Au$_{2}$MgF$_{8}$ (P2$_{1}$/c, monoclinic)
functional: r2SCAN shifted to the HSE06 gap
refractive index at 589 nm for light polarized along b: 1.52
principal refractive index at 589 nm (51° from a): 1.72
refractive index at 589 nm at 32° to the c axis: 1.78

ZrCu$_{2}$TeSe$_{2}$ (C2/m, monoclinic)
functional: r2SCAN shifted to the HSE06 gap
principal refractive index at 589 nm (39° from a): 3.66
refractive index at 589 nm for light polarized along b: 4.03
refractive index at 589 nm at 32° to the c axis: 4.82

MgBaH$_{3}$F (Cmcm, orthorhombic)
functional: r2SCAN shifted to the HSE06 gap
index of refraction for a-polarized light (589 nm): 1.86
refractive index at 589 nm for light polarized along b: 1.88
refractive index along the c axis at 589 nm: 1.90

Ba2ThPoO6 (R-3)
functional: r2SCAN shifted to the HSE06 gap + spin-orbit coupling
RI at 589 nm (polarization ⊥ c): 2.31
refractive index along the c axis at 589 nm: 2.28

Ba2Ni(BO3)2 (R-3m)
functional: r2SCAN+U shifted to the HSE06 gap
RI at 589 nm (polarization ⊥ c): 1.88
refractive index along the c axis at 589 nm: 1.78

Be$_{3}$Rb$_{2}$S$_{4}$ (Ibam, orthorhombic)
functional: r2SCAN shifted to the HSE06 gap
index of refraction for a-polarized light (589 nm): 2.09
refractive index at 589 nm for light polarized along b: 2.09
refractive index along the c axis at 589 nm: 2.05

TlZnRuF6 (Imma)
functional: r2SCAN shifted to the HSE06 gap
index of refraction for a-polarized light (589 nm): 1.68
refractive index at 589 nm for light polarized along b: 1.73
refractive index along the c axis at 589 nm: 1.67

Rb$_{2}$IF$_{5}$ (P$\bar{1}$, triclinic)
functional: r2SCAN shifted to the HSE06 gap
principal refractive index at 589 nm (39° from a): 1.42
principal refractive index at 589 nm (51° from a): 1.61
refractive index n at 35° from [010] (λ = 589 nm): 1.62

Dy$_{2}$SmNa$_{3}$Se$_{6}$ (C2/m, monoclinic)
functional: r2SCAN+rVV10 shifted to the HSE06 gap
n(589 nm, E ⊥ ab): 2.41
refractive index at 589 nm for light polarized along b: 2.60
index of refraction for a-polarized light (589 nm): 2.60

NbCsS$_{4}$ (C2/c, monoclinic)
functional: r2SCAN+rVV10 shifted to the HSE06 gap
principal refractive index at 589 nm (20° from a): 2.28
refractive index at 589 nm at 20° to the c axis: 2.69
refractive index at 589 nm for light polarized along b: 3.07

TiLi$_{2}$Rb$_{2}$S$_{4}$ (P4$_{2}$/mcm, tetragonal)
functional: r2SCAN+rVV10 shifted to the HSE06 gap
RI at 589 nm (polarization ⊥ c): 2.11
refractive index along the c axis at 589 nm: 2.10

Cr$_{2}$NiCuO$_{8}$ (C2/m, monoclinic)
functional: r2SCAN+U shifted to the HSE06 gap
refractive index along the c axis at 589 nm: 2.32
refractive index at 589 nm for light polarized along b: 2.41
index of refraction for a-polarized light (589 nm): 2.43

HgKP$_{3}$O$_{9}$ (P2$_{1}$2$_{1}$2$_{1}$, orthorhombic)
functional: r2SCAN shifted to the HSE06 gap
index of refraction for a-polarized light (589 nm): 1.66
refractive index at 589 nm for light polarized along b: 1.64
refractive index along the c axis at 589 nm: 1.65

TaN (I4$_{1}$md, tetragonal)
functional: r2SCAN shifted to the HSE06 gap + spin-orbit coupling
RI at 589 nm (polarization ⊥ c): 5.48
refractive index along the c axis at 589 nm: 5.06
experimental value: TaN (phase not stated): refractive index = 3.343 (film, at 632.8 nm)

Cr2Se2ICl (Pmm2)
functional: r2SCAN+rVV10 shifted to the HSE06 gap
index of refraction for a-polarized light (589 nm): 3.27
refractive index at 589 nm for light polarized along b: 2.24
refractive index along the c axis at 589 nm: 3.00

Co2FeV3(PO4)6 (P1)
functional: r2SCAN+U shifted to the HSE06 gap
refractive index at 589 nm at 20° to the c axis: 1.50
index of refraction at 589 nm for light polarized almost perpendicular to the ac-plane: 1.71
principal refractive index at 589 nm (49° from a): 1.80

USrBa$_{2}$O$_{6}$ (R$\bar{3}$, rhombohedral)
functional: r2SCAN shifted to the HSE06 gap + spin-orbit coupling
RI at 589 nm (polarization ⊥ c): 1.97
refractive index along the c axis at 589 nm: 1.94

ReK$_{2}$I$_{4}$Cl$_{2}$ (C2/m, monoclinic)
functional: r2SCAN+rVV10 shifted to the HSE06 gap
refractive index (589 nm, nearly ⊥ bc plane): 2.10
refractive index at 589 nm at 15° to the c axis: 2.41
refractive index n at 12° from [010] (λ = 589 nm): 2.46

TaLa$_{3}$O$_{7}$ (P$\bar{1}$, triclinic)
functional: r2SCAN shifted to the HSE06 gap
refractive index at 589 nm at 29° to the c axis: 2.06
principal refractive index at 589 nm (46° from a): 2.07
refractive index n at 35° from [010] (λ = 589 nm): 2.09

C$_{7}$H$_{5}$MgNO$_{5}$ (P2$_{1}$/c, monoclinic)
functional: r2SCAN+rVV10 shifted to the HSE06 gap
refractive index at 589 nm for light polarized along b: 1.59
refractive index at 589 nm at 12° to the c axis: 1.79
principal refractive index at 589 nm (19° from a): 1.90

CrAlF$_{5}$ (Immm, orthorhombic)
functional: r2SCAN+U shifted to the HSE06 gap
index of refraction for a-polarized light (589 nm): 1.43
refractive index at 589 nm for light polarized along b: 1.42
refractive index along the c axis at 589 nm: 1.43

Al$_{2}$Sr$_{3}$N$_{4}$ (C2/c, monoclinic)
functional: r2SCAN shifted to the HSE06 gap
index of refraction at 589 nm almost perpendicular to the ab-plane: 2.26
refractive index at 589 nm for light polarized along b: 2.30
principal refractive index at 589 nm (5° from a): 2.33

Rb2Np3ZrO12 (R-3m)
functional: r2SCAN shifted to the HSE06 gap
RI at 589 nm (polarization ⊥ c): 2.07
refractive index along the c axis at 589 nm: 2.05

layered RhLiO$_{2}$
functional: r2SCAN shifted to the HSE06 gap
RI at 589 nm (polarization ⊥ c): 2.60
refractive index along the c axis at 589 nm: 2.28